| formula | space group | system | method | remark | result |
|---|---|---|---|---|---|
| β-trisilicon tetranitride | P6_3/m | Re_{Si}, net magnetization 1 μB (q = -2), 0 μB (q = -3) | DD-r²SCAN | one charge is never the lowest (negative U); such values missed their lab check | emission bandwidth at 0 K for electron capture by a center of charge -2 0.52 eV; luminescence band width at 0 K for capture of a hole by the defect with charge -3 0.52 eV |
| zincite (zinc monoxide) | - | Al_{Zn}-V_{Zn} complex, lowest-energy structure taken separately for each charge | DD-r²SCAN | not checked against measurements | relaxation volume ΔV_rel of the 0 charge state -1.0 Å3; slope of the defect formation energy versus biaxial strain in the (001) plane (tensile positive) for charge state 0 -6 meV/%; strain derivative of the defect formation energy for uniaxial stress along [100] (tensile strain positive), charge state 0, minimum over defect orientations -15 meV/%; strain sensitivity of the defect formation energy under [100] uniaxial tensile stress, signed maximum over orientations (q = 0) 10 meV/% |
| rearranged form of amorphous Al2O3 with OH, after replacing 3.6 OH per nm² by F | - | reaction OH(surface) + HF(g) → F(surface) + H2O(g), 1.11 nm² cell | RPBE//r²SCAN+rVV10 | not checked against measurements; a rebuilt layer, which a real surface needn't reach; one patch of a glass that a learned potential made | cumulative average reaction energy up to this coverage, starting from zero -0.44 eV; average reaction energy from 1.8 per nm² to this coverage -0.31 eV |
| an isolated pair of neutral O and I atoms | - | lowest electronic state found | scalar-relativistic r²SCAN | - | energy separation of the two lowest-lying electronic configurations found at an internuclear distance of 0.9 Å 0.63 eV |
| the aqueous cleavage of the Si-Si bond of Si(OSiH3)2(SiH3)-SiH3 (a cluster model of silicon under its native oxide) by HF2⁻ | - | 3 further explicit waters, etchant at 1 mol/L, associative path | ωB97M-V/C-PCM//B3LYP-D4 | this method missed its lab check; B3LYP-D4 and ωB97M-V disagree, so the saddle may be misplaced | largest free energy barrier at 25 °C measured from the reactants or any preceding minimum 60.8 kJ mol⁻¹; log10(k_Eyring/s⁻¹) per bond at 25 °C with 1 mol/L etchant 2.1 |
| interstitial O in amorphous In-Ga-Zn oxide (In:Ga:Zn = 3:1:2) | - | at a site where it rests at charge 0 as a peroxide ion, with O bonded to Ga at 1.92 Å, Zn at 1.98 Å, and O bonded to Ga at 2.02 Å, Ga at 2.09 Å | DD-PBE0 | a learned potential made the glass; not checked against measurements, and a related check on crystals missed; a single hole may be bound too weakly; one site in one model | effective correlation energy U_eff -1.67 eV |
| AlH(CH3)2* dissociation into AlH(CH3)* and CH3* on the Al-terminated θ-CuAl2(001) surface | - | - | rev-vdW-DF2 | this method puts whole depositions too far uphill | reaction energy relative to isolated adsorbed species, without coadsorbate interactions -0.07 eV |
| gas-phase dissociation SiCl3(NHtBu) → SiCl2(NHtBu) + Cl | - | - | PBE0-D3(BJ)//ωB97X-D3(BJ) | not checked against measurements | ΔE_diss(0 K) 4.63 eV |
| amorphous SiO2 with 4.1 OH per nm² | - | bis(2,4-dimethylpentadienyl)ruthenium adsorbed on a full inhibitor layer of bis(dimethylamino)dimethylsilane (bound by SiMe2(NMe2)2 + H* → SiC4H12N* + C2H7N; 2.1 per nm²), less one molecule per cell,, 1.45 nm² cell, gas at 10 Pa | transition-state theory on optB88-vdW//r²SCAN+rVV10 | not checked against measurements; one patch of a glass that a learned potential made; the reference layer relaxed to a lower form; the slab has a lower form; with estimated vibrations | log10 θ_mol,eq (fractional, non-reactive) at 250 °C -5.5 |
| a-In-Zn-O (cation ratio In:Zn = 1:5) | - | O atom (bonded to 4 Zn; 3.60 Å from the defect) at an O vacancy holding two H (charge +2; as one H on metal and a hydroxyl; the missing O was bonded to 1 In and 3 Zn; nearest metals Zn at 1.9 Å, Zn at 2.2 Å, In at 2.3 Å, Zn at 2.8 Å and Zn at 3.1 Å) | LAK on r²SCAN geometries | such values missed their lab check; a learned potential made the glass | oxygen-17 quadrupolar coupling C_Q 3.06 MHz |
| dissociative (e,2e) ionization of gas-phase Sb(CF3) to Sb⁺ and neutral CF3 | - | - | B2GP-PLYP-D3(BJ)//ωB97X-D3(BJ) | not checked against measurements; an atom's spin-orbit lowering may be too small | thermochemical threshold at 0 K 10.59 eV |
| second intermediate in the aqueous cleavage of the Si-O bond of Si(OSiH3)(CH3)2-OSiH3 (a cluster model of a low-k organosilicate) by water | - | 3 further explicit waters, in pure water, associative path; at this point: adduct | ωB97M-V/SMD//B3LYP-D4 | - | Si–O(leaving group) Wiberg bond index 0.44; q_IAO(central Si) 1.63 e; IAO charge on the leaving O -1.02 e |
| InGaZnO4 in the amorphous state | - | Zn atom (bonded to 4 O; 3.81 Å from the defect) at interstitial H (charge -1; as H on metal; nearest metals Zn at 1.7 Å, Zn at 1.7 Å, Ga at 2.8 Å, Zn at 3.4 Å and Ga at 3.5 Å) | DFT (r2SCAN) | not checked against measurements; a learned potential made the glass; usually not the lowest form at this charge; includes a lasting rearrangement of the glass; without the cell's charged background, about 0.2 eV higher per unit of positive charge; with the core hole its sign may differ | initial-state zinc 1s core-electron binding energy minus its mean value in the film without defects -0.27 eV; initial-state ΔBE(Zn 1s) vs. the same atom without the defect 0.15 eV |
| N on O's site in amorphous In-Ga-Zn oxide (In:Ga:Zn = 2:1:1) | - | at an O site originally bonded to Ga at 1.86 Å, Ga at 1.88 Å, Zn at 2.10 Å, In at 2.14 Å, Fermi level at the conduction band minimum, against ½N2 and ½O2 | hybrid DFT (HSE06) | a learned potential made the glass; not checked against measurements, and a related check on crystals missed; a single hole may be bound too weakly; one site in one model | energy required to form the defect in charge state 0 5.08 eV |
| wurtzite gallium mononitride | - | As_{Ga}, charge +1, spin 1/2, about C3v symmetry, nucleus: Ga with 4 N at 1.93 to 1.94 Å, 1.93 Å from the atom with the most spin, mean of 3 alike | r²SCAN on HSE06 geometries | this charge is never the stable one | ⁶⁹Ga quadrupole coupling constant -5.38 MHz; integrated spin magnetization in the atom's Voronoi volume 0.001 electrons |
| 4H-SiC | P63mc | Cl on C's site next to a vacancy of C, 4H polytype, charge +2, spin 1/2, on the quasi-cubic site of C and the quasi-cubic site of C, about C1 symmetry, nucleus: Si with 3 C at 1.87 to 1.90 Å and 1 Si at 2.65 Å, with the most spin | DD-PBE0 on HSE06 geometries | - | integrated spin magnetization in the atom's Voronoi volume 0.240 electrons |
| hafnium zirconate (HfZrO4) | P-1 | Cr_{Zr}, chemically ordered alloy | hybrid DFT (HSE06) | this method missed its lab check on levels | emission bandwidth at 300 K for electron capture by a center of charge 0 0.77 eV |
| Hacac adsorbed on Al/Rh-terminated RhAl(110) | - | Hacac: acetylacetone (enol) | rev-vdW-DF2 | this method missed its lab check on binding energies | free energy of adsorption with harmonic vibrational contributions at 200 °C and 10 Pa 0.34 eV; free energy of adsorption with harmonic vibrational contributions at 300 °C and 10 Pa 0.67 eV; free energy of adsorption with harmonic vibrational contributions at 400 °C and 10 Pa 0.98 eV |
| reaction SiI* → I* + Si* on Si/Ti-terminated C54-TiSi2(131) (axes a < b < c) | - | - | harmonic transition-state theory on optB88-vdW//rev-vdW-DF2 | the same calculation in rev-vdW-DF2 missed its lab check on barriers | log₁₀(k_−1/s⁻¹), reverse step, per site with θ = 1 for each reacting adsorbate, T = 300 °C 0.3 |
| Pt(110) surface carrying 4.6 adsorbed chlorine atoms per nm², with no termination before adsorption | - | surface unit cell of 0.87 nm² | r²SCAN+rVV10 | from a provisional projection; its electronic state is in doubt; r2SCAN+rVV10's magnetism here may be an artefact | mean ICOHP of the intact Pt–Pt back bonds before modification, for surface Pt bonded to 1 Cl of the added atoms -1.25 eV; average back-bond ICOHP to Pt after surface modification (unbroken bonds, surface Pt with 1 added Cl) -1.15 eV |
| gaseous Pb(OtBu)4 | - | - | PBE0-D3(BJ) | - | d(Pb-O), centre to ligand 2.064 Å; partial charge on the central Pb from IAO population analysis 1.56 e; central-atom Pb charge from Bader charge analysis 2.03 e |
| amorphous indium gallium zinc oxide with an atomic ratio of In:Ga:Zn = 1:3:6 | - | O atom (bonded to 2 Ga and 1 Zn; 3.16 Å from the defect) at an O vacancy holding two H (charge 0; as two H on metals; the missing O was bonded to 1 In, 1 Ga and 1 Zn; nearest metals Ga at 2.2 Å, Zn at 2.2 Å, In at 2.3 Å, Zn at 3.3 Å and Zn at 3.5 Å) | HSE06 on r²SCAN geometries | such values missed their lab check; a learned potential made the glass | oxygen-17 quadrupolar coupling C_Q 5.08 MHz |
| gas-phase conversion of Al(CH3)2Cl to Al(NH2NH)(CH3)Cl via protonolysis by N2H4 with release of CH4 | - | - | ωB97X-D3(BJ) | - | newly formed Al–N bond distance in product 1 1.82 Å; MBO(Al–N) for the new bond in the first product 1.45; Al Hirshfeld charge (first product) 0.51 e; r(H–C) for the bond formed in the second product 1.10 Å; Mayer bond index for the H-C bond formed in the second product 1.00 |
| polar orthorhombic (Pca21) Hf0.5Zr0.5O2 with Ba on 6.25% of the cation sites and compensating vacancies on 3.12% of the O sites | - | ε_biax = +2%, (111) film, one Hf15Zr15Ba2O62 SQS, monodomain, axes: 1 long, 3 along P (P = 0 in fluorite) | DFT (PBEsol) | not checked against measurements; the polar phase is strongly distorted; functionals disagree widely | e33 piezoelectric coefficient -2.01 C/m² |